Computed values

formula  functional  remark  thermochemical threshold energy at 0 K [eV]
gas-phase dissociative electron attachment e⁻ + SiMe3(iBu) → SiMe2(iBu)⁻ + CH3  ωB97M-V//ωB97X-D3(BJ)  not checked against measurements  2.98
gas-phase electron–SiBr2I2 collision process yielding the SiBr2I⁺ fragment ion, a neutral I atom and 2 free electrons  CCSD(T)//ωB97X-D3(BJ)  not checked against measurements  10.29
the gas-phase ion-pair formation e⁻ + RuF(NH2) → RuF⁺ + NH2⁻ + e⁻  r2SCAN-D4//ωB97X-D3(BJ)  not checked against measurements  11.10
gas-phase electron–BF3(OH2) collision process yielding the BF2(OH2)⁺ fragment ion, a neutral F atom and 2 free electrons  PBE0-D3(BJ)//ωB97X-D3(BJ)  not checked against measurements  12.97